First-principles data

| formula | space group | system | functional | remark | result |
|---|---|---|---|---|---|
| Ge5Si2C | Cmm2 | - | WC | - | density of states within about 0.4 eV of the Fermi level 0.111 states/eV per atom |
| yttrium manganese silicide YMn2Si | R3m | v_Mn⁰ center (site 2 of 2), 32-atom simulation cell | DFT (PBEsol) | - | mean outward shift of the defect site's first shell of neighbours -0.080 Å; largest shift of a host atom 0.144 Å |
| Nb3Au2 intermetallic | I4/mmm | Pb_Au center, substituted fraction x = 1/10 | HISS | - | density of states within about 0.4 eV of the Fermi level 0.418 states/eV per atom |
| PdZnIn4 intermetallic | P4/mmm | (1 0 1)-oriented surface, 3.7 Å thick | EV93 | doubtful | density of states within about 0.2 eV of the Fermi level 0.444 states/eV per atom |
| Pb6S5Se | P-3m1 | N_S center (site 2 of 3), substituted fraction x = 1/15 | AM05 | doubtful: it includes the strain energy of another functional's geometry | substitution energy 3.35 eV |
| Hf2ZrCo intermetallic | Cmc2_1 | - | OFR2 | doubtful: it includes the strain energy of another functional's geometry | energy of mixing from Zr3Co and Hf3Co in the Cmcm structure 5.136 meV/atom |
| MgCu2SiSe3Te | Cm | - | DFT (PBEsol) | - | calculated widest gap near the Fermi level 0.689 eV; calculated gap between filled and empty levels 0.689 eV |
| RuCo3 | P-6m2 | - | optPBE-vdW | - | magnetic moment 0.97 μB/atom |
| tungsten molybdenum germanide WMo4Ge10 | Fmmm | As_Ge center (next to 5 Ge, 2 Mo and 3 W), substituted fraction x = 1/30 | DFT (PBEsol) | - | density of states within about 0.4 eV of the Fermi level 0.265 states/eV per atom |
| Heusler GaMnCo2 | - | Pt_Co center, substituted fraction x = 1/16 | PET-OMat-S (machine-learned potential) | - | substitution energy -0.49 eV |
| InCoF6 | R-3 | neutral F vacancy, 32-atom cell | DFT (PBEsol) | - | density of states within about 0.4 eV of the Fermi level 0.472 states/eV per atom; spin polarisation near the Fermi level -98.11 %; net spin moment of the cell 15 μB; largest spin moment on one atom 3.034 μB |
| MoTaCN | P3m1 | N_i⁰ center, relative to the pure elements, supercell of 32 atoms | MS2 | doubtful: it includes the strain energy of another functional's geometry | formation energy 3.83 eV |
| Mg2Pd9In intermetallic | P4/mmm | v_Mg⁰ center, relative to the pure elements, supercell of 24 atoms | DFT (PBEsol) | - | formation energy 3.46 eV |
| monoclinic ZrO2 | P21/c | In substituting for Zr, 1 in 16 | DFT-LDA | doubtful | net spin moment of the cell 0.002 μB; largest spin moment on one atom 0.000 μB |
| SiO2 | I-42d | Pt substituting for Si, 1 in 16 | HSE06 hybrid DFT | doubtful: it includes the strain energy of another functional's geometry | substitution energy 11.23 eV |
| ZnSr2Si2O7 | P-42_1m | Mg_Zn center, substituted fraction x = 1/4 | HSE06 hybrid DFT | - | calculated widest gap near the Fermi level 5.903 eV; calculated gap between filled and empty levels 5.903 eV |
| PdAuAgIn | P42/mmc | - | r2SCAN meta-GGA | - | density of states within about 0.4 eV of the Fermi level 0.347 states/eV per atom |
| hafnium platinum selenide Hf6PtSe2 | P-62m | - | r2SCAN meta-GGA | - | density of states within about 0.2 eV of the Fermi level 0.446 states/eV per atom |
| Ni2LaSbC | Cmcm | - | MACE-MPA-0 (machine-learned potential) | - | volume 17.1 Å³/atom |
| SrMgPt2Zn intermetallic | I-4m2 | - | r2SCAN meta-GGA | - | density of states within about 0.4 eV of the Fermi level 0.331 states/eV per atom |
| titanium vanadium oxide Ti2VO6 | Pnnm | (1 0 0)-oriented surface, 9.3 Å thick | HSE06 hybrid DFT | - | largest spin moment on one atom 1.532 μB |
| W4Se3Te5 | P3m1 | Sb substituting for Te (site 3 of 5), 1 in 15 | rVV10 | - | substitution energy 1.07 eV |
| InAl4BAs6 | P3m1 | S substituting for As (site 4 of 6), 1 in 24 | SOGGA | doubtful: it includes the strain energy of another functional's geometry | substitution energy -0.08 eV |
| Al2Si2O7 | P21/c | (010) surface, 9.3 Å film | N12-SX | - | calculated smallest direct gap 6.309 eV |
| YTaAl intermetallic | P4/nmm | Ta_Al⁰ center, relative to the pure elements, supercell of 24 atoms | r²SCAN+SOC | - | formation energy 2.21 eV |
| La3PSe2 | Immm | v_La⁰ center (site 1 of 2), relative to the pure elements, supercell of 30 atoms | r²SCAN+SOC | doubtful: it includes the strain energy of another functional's geometry | formation energy 2.96 eV |
| lanthanum copper nitride La3CuN3 | P4/mmm | H_i⁰ center, 28-atom simulation cell | HSE06 hybrid DFT | - | density of states within about 0.4 eV of the Fermi level 0.161 states/eV per atom |
| Zn5CdS5Se | R3 | - | DD-r²SCANH | - | calculated widest gap near the Fermi level 3.502 eV; calculated gap between filled and empty levels 3.502 eV |
| cesium cadmium nickel fluoride Cs2CdNiF6 | Fm-3m | Zn_Cd center, substituted fraction x = 1/4 | r2SCAN meta-GGA | not the ground state | net spin moment of the cell 8 μB; largest spin moment on one atom 1.776 μB |
| titanium cobalt ruthenium silicide Ti3CoRu2Si3 | Amm2 | - | DFT (PBEsol) | doubtful: the average over energy may be far from the value at the Fermi level itself, and can even change the other way | density of states within about 0.4 eV of the Fermi level 0.673 states/eV per atom |
| palladium selenide PdSe | R3m | Pd_Se⁰ center, 30-atom simulation cell, Se-rich chemical potentials | DFT (PBEsol) | - | formation energy 2.44 eV |
| SrInAlGe2 | P3m1 | (11-20) surface, 8.7 Å film | PBEsol+D3 | doubtful: it includes the strain energy of another functional's geometry | surface energy 0.86 J/m2 |